First-principles data

ωB97X-D3(BJ) gives gaseous SnH3(SH) (name: trihydrido(sulfanyl)tin) a stockholder (Hirshfeld) charge on Sn of 0.39 e, a Hirshfeld net atomic charge of each hydrogen atom bonded only to the central tin atom of -0.08 e and a total Hirshfeld charge of the mercapto group of -0.15 e.